HSE06 predicts that CsAuMgTe2 (Cmme) (-3% biaxial strain in the (010) plane) has a softest optical mode frequency at q = 0 (negative if unstable) of 16.30 cm-1. PBEsol gives Ba2V2Se2OF2 (I4/mmm) (+1.5% uniaxial strain along [100]) (remark: not the ground state; doubtful) a softest optical mode frequency at q = 0 (negative if unstable) of -102.8 cm-1. HSE06 gives YRu2GeAs (I4mm) a bulk modulus of 157 GPa. optB88-vdW gives Ba3PtAu2As3 (R32) a near-Fermi-level density of states (DOS, window half-width ≈ 0.4 eV) of 0.340 states/eV per atom and a maximum phonon frequency at Γ (simulation cell) of 195.2 cm-1.